Computed values

1. the gas-phase protolysis Co(tmeda)Cl2 + (CH3)2NNH2 → Co(CH3N(CH3)NH)(tmeda)Cl + HCl, tmeda: tetramethylethylenediamine: ωB97X-D3(BJ) ΔrS(298 K, 1 bar) -34.5 J/(mol K), ΣZPE(products) − ΣZPE(reactants) -15.7 kJ mol⁻¹
2. gas-phase ligand exchange between Ir(CH3)F5 and Al(CH3)3 to form Ir(CH3)2F4 and Al(CH3)2F: ωB97X-D3(BJ) ΔrS(298 K, 1 bar) -2.4 J/(mol K), ΣZPE(products) − ΣZPE(reactants) 7.5 kJ mol⁻¹
3. gas-phase reaction Hf(CF3)(OMe)3 → Hf(OMe)3 + CF3: PBE0-D3(BJ) (remark: not checked against measurements) ΔS_rxn at 298 K and 1 bar 189 J/(mol K)
4. protonolysis reaction Pt(CH3)Cl(CO)2(g) + HCl(g) → PtCl2(CO)2(g) + CH4(g): ωB97X-D3(BJ) ΔrS(298 K, 1 bar) -16.0 J/(mol K), ΣZPE(products) − ΣZPE(reactants) 6.9 kJ mol⁻¹
5. the gas-phase abstraction MoH2(EtCp)2 + OH → MoH2(cyclo[C(CH2CH2)CHCHCHCH])(EtCp) + H2O: ωB97X-D3(BJ) ΔrS(298 K, 1 bar) 13.1 J/(mol K), ΣZPE(products) − ΣZPE(reactants) -6.2 kJ mol⁻¹
6. gas-phase ligand exchange WH2Cp2 + AlI3 → WHCp2I + AlHI2: ωB97X-D3(BJ) ΔrS(298 K, 1 bar) 9.8 J/(mol K), ΣZPE(products) − ΣZPE(reactants) -0.9 kJ mol⁻¹
7. protonolysis reaction Pt(CH3)F(CO)2(g) + HF(g) → PtF2(CO)2(g) + CH4(g): ωB97X-D3(BJ) ΔrS(298 K, 1 bar) -16.3 J/(mol K), ΣZPE(products) − ΣZPE(reactants) 4.0 kJ mol⁻¹
8. the gas-phase protolysis RuF5 + CH3CH2OH → Ru(CH3CH2O)F4 + HF: ωB97X-D3(BJ) ΔrS(298 K, 1 bar) -21.6 J/(mol K), ΣZPE(products) − ΣZPE(reactants) -6.5 kJ mol⁻¹
9. the gas-phase protolysis Ru(Me-amd)2(CO)2 + HN(CH3)2 → Ru(N(CH3)2)(Me-amd)(CO)2 + HMe-amd, HMe-amd: N,N'-dimethylacetamidine, Me-amd: N,N'-dimethylacetamidinate: ωB97X-D3(BJ) (ωB97X-V for some structures) ΔrS(298 K, 1 bar) 18.1 J/(mol K), ΣZPE(products) − ΣZPE(reactants) 0.2 kJ mol⁻¹
10. gas-phase addition of Si2H6 to VOCl3 to form V(SiH3O)(SiH3)Cl3: ωB97X-D3(BJ) (remark: a species has a lower, rearranged form) ΔrS(298 K, 1 bar) -137.4 J/(mol K), ΣZPE(products) − ΣZPE(reactants) 7.5 kJ mol⁻¹
11. Pt(CH3)2(cod)(g) + AlH(CH3)2(g) → PtH(CH3)(cod)(g) + Al(CH3)3(g), cod: 1,5-cyclooctadiene: ωB97X-D3(BJ) ΔrS(298 K, 1 bar) 10.6 J/(mol K), ΣZPE(products) − ΣZPE(reactants) 0.1 kJ mol⁻¹
12. gas-phase abstraction Ru(C2H5)Cp(CO)2 + F → Ru(CH3CH)Cp(CO)2 + HF: ωB97X-D3(BJ) ΔrS(298 K, 1 bar) 29.0 J/(mol K), ΣZPE(products) − ΣZPE(reactants) -13.4 kJ mol⁻¹
13. gas-phase protolysis Co(acac)2 + (CH3)2NNH2 → Co(CH3N(CH3)NH)(acac) + Hacac, Hacac: acetylacetone (enol), acac: acetylacetonate: ωB97X-D3(BJ) (remark: a ground state's spin is unsure) ΔrS(298 K, 1 bar) 28.0 J/(mol K), ΣZPE(products) − ΣZPE(reactants) -4.3 kJ mol⁻¹
14. ZrF4 + SiCl3 → ZrF3 + SiCl3F (abstraction, gas phase): ωB97X-D3(BJ) ΔrS(298 K, 1 bar) 2.8 J/(mol K), ΣZPE(products) − ΣZPE(reactants) 2.0 kJ mol⁻¹
15. the gas-phase addition WO2Cl2 + GeH4 → W(GeH3O)(OH)Cl2: ωB97X-D3(BJ) ΔrS(298 K, 1 bar) -105.0 J/(mol K), ΣZPE(products) − ΣZPE(reactants) 11.7 kJ mol⁻¹
16. gas-phase reaction Hf(MeCp)2(CH3)2 + Si(OH)(NH2)3 → Hf(OSi(NH2)3)(MeCp)2(CH3) + CH4, second reactant: a molecular model of a silanol on nitride; surface modeled: silicon nitride: ωB97X-D3(BJ) ΔrS(298 K, 1 bar) -48.1 J/(mol K), ΣZPE(products) − ΣZPE(reactants) 0.8 kJ mol⁻¹
17. protonolysis reaction SiClI3(g) + HI(g) → SiI4(g) + HCl(g): ωB97X-D3(BJ) ΔrS(298 K, 1 bar) -16.5 J/(mol K), ΣZPE(products) − ΣZPE(reactants) 1.6 kJ mol⁻¹
18. the gas-phase protolysis Pt(MeCp)(CH3)3 + (CH3)3CNH2 → Pt((CH3)3CNH)(MeCp)(CH3)2 + CH4: ωB97X-D3(BJ) ΔrS(298 K, 1 bar) -60.0 J/(mol K), ΣZPE(products) − ΣZPE(reactants) -3.0 kJ mol⁻¹
19. the gas-phase ligand exchange IrCl(CO)3 + AlI3 → IrI(CO)3 + AlClI2: ωB97X-D3(BJ) ΔrS(298 K, 1 bar) 7.5 J/(mol K), ΣZPE(products) − ΣZPE(reactants) 0.2 kJ mol⁻¹
20. gas-phase silylation reaction GeCl4 + Si2Cl6 → GeCl3SiCl3 + SiCl4: ωB97X-D3(BJ) ΔrS(298 K, 1 bar) 4.8 J/(mol K), ΣZPE(products) − ΣZPE(reactants) 0.3 kJ mol⁻¹
21. protolysis reaction ZrF4(g) + HN(CH3)2(g) → Zr(N(CH3)2)F3(g) + HF(g): ωB97X-D3(BJ) ΔrS(298 K, 1 bar) -2.6 J/(mol K), ΣZPE(products) − ΣZPE(reactants) -9.8 kJ mol⁻¹
22. the gas-phase protolysis ZrCl4 + CH3CH(CH3)OH → Zr(CH3CH(CH3)O)Cl3 + HCl: ωB97X-D3(BJ) ΔrS(298 K, 1 bar) -8.5 J/(mol K), ΣZPE(products) − ΣZPE(reactants) -11.4 kJ mol⁻¹
23. gas-phase reaction MoH2Cp2 + Si(NH2)4 → MoH2(NH2)Cp + Si(NH2)3(cyclo[CHCHCHCHCH]), second reactant: a molecular model of an amino group; surface modeled: silicon nitride: ωB97X-D3(BJ) ΔrS(298 K, 1 bar) 71.2 J/(mol K), ΣZPE(products) − ΣZPE(reactants) -14.1 kJ mol⁻¹
24. gas-phase abstraction Rh(MeCp)(chd) + Br → Rh(cyclo[C(CH2)CHCHCHCH])(chd) + HBr, chd: 1,3-cyclohexadiene: ωB97X-D3(BJ) ΔrS(298 K, 1 bar) 25.8 J/(mol K), ΣZPE(products) − ΣZPE(reactants) -20.3 kJ mol⁻¹
25. protonolysis reaction Ru(OH)2F3(g) + H2O(g) → Ru(OH)3F2(g) + HF(g): ωB97X-D3(BJ) ΔrS(298 K, 1 bar) -9.1 J/(mol K), ΣZPE(products) − ΣZPE(reactants) -1.3 kJ mol⁻¹
26. the gas-phase protolysis WO(NH2)F3 + NH3 → WO(NH2)2F2 + HF: ωB97X-D3(BJ) ΔrS(298 K, 1 bar) -14.0 J/(mol K), ΣZPE(products) − ΣZPE(reactants) -0.6 kJ mol⁻¹
27. gas-phase ligand exchange Sc(acac)3 + AlH3 → ScH(acac)2 + AlH2(acac), acac: acetylacetonate: ωB97X-D3(BJ) ΔrS(298 K, 1 bar) 24.9 J/(mol K), ΣZPE(products) − ΣZPE(reactants) 6.4 kJ mol⁻¹
28. gas-phase reaction [B(SiH3)3]2 → 2 B(SiH3)3: PBE0-D3(BJ) (remark: not checked against measurements) ΔS_rxn at 298 K and 1 bar 211 J/(mol K)
29. the gas-phase protolysis Ta(NH2)3F2 + NH3 → Ta(NH2)4F + HF: ωB97X-D3(BJ) ΔrS(298 K, 1 bar) -2.1 J/(mol K), ΣZPE(products) − ΣZPE(reactants) -0.5 kJ mol⁻¹
30. protonolysis reaction TaH2Cl3(g) + H2(g) → TaH3Cl2(g) + HCl(g): ωB97X-D3(BJ) ΔrS(298 K, 1 bar) 32.0 J/(mol K), ΣZPE(products) − ΣZPE(reactants) 3.6 kJ mol⁻¹
31. gas-phase silylation reaction ZnCl2 + Si2Cl6 → Zn(SiCl3)Cl + SiCl4: ωB97X-D3(BJ) ΔrS(298 K, 1 bar) 11.6 J/(mol K), ΣZPE(products) − ΣZPE(reactants) 0.4 kJ mol⁻¹
32. addition reaction Rh(acac)(g) + H2S(g) → RhH(acac)(SH)(g), acac: acetylacetonate: ωB97X-D3(BJ) (remark: a ground state's spin is unsure) ΔrS(298 K, 1 bar) -162.5 J/(mol K), ΣZPE(products) − ΣZPE(reactants) 9.4 kJ mol⁻¹